{"formula": "Rh₂Sb", "sg": "Pnma, no. 62", "xc": "PBEsol with spin–orbit coupling", "plasma frequency [eV]": 2.5, "root-mean-square Fermi velocity [×10⁶ m/s]": 0.24, "logarithmic moment ωln of the Eliashberg function [meV]": 13, "α²F(ω)/ω-weighted RMS phonon energy [meV]": 16, "product λ⟨ω²⟩ of electron-phonon coupling strength and mean-square phonon energy [meV²]": 84, "energy below which phonons contribute 50% of the EPC constant λ [meV]": 14}
{"formula": "Ru₄Sr₇O₁₉", "sg": "C2/m, no. 12", "xc": "DFT-r2SCAN", "first moment of the normalized strontium partial phonon density of states [cm-1]": 122, "first moment of the normalized ruthenium partial phonon density of states [cm-1]": 259, "first moment of the normalized oxygen partial phonon density of states [cm-1]": 384}